- amorphous InGaZnO4 (cooled at 270 K/ps), Zn atom (bonded to 4 O; 3.99 Å from the defect) at an O vacancy holding two H (charge 0; as two H on metals; the missing O was bonded to 1 In, 1 Ga and 2 Zn; nearest metals Ga at 1.9 Å, Zn at 2.1 Å, Zn at 3.1 Å, In at 3.3 Å and In at 3.4 Å): r2SCAN (remark: not checked against measurements; a learned potential made the glass; includes a lasting rearrangement of the glass; with the core hole its sign may differ) Zn 1s XPS binding energy shift (initial-state approximation) referenced to the mean of all Zn sites in the defect-free film -0.07 eV, initial-state zinc 1s core-electron binding energy minus that of the same atom without the defect 0.04 eV